| formula | symmetry | case | functional | remark | result |
|---|---|---|---|---|---|
| tetragonal barium titanate | P4mm | Ar_i defect | r2SCAN | the perfect host is probably unstable at 0 K; the guest may have taken a host atom's site; this charge state isn't settled | Bader charge of the Ar atom (defect charge +3) -0.03 e |
| stibnite antimony trisulfide | Pnma | Ar_i defect | r²SCAN+rVV10 | the guest may have taken a host atom's site | Bader charge of the Ar atom (defect charge +2) -0.04 e |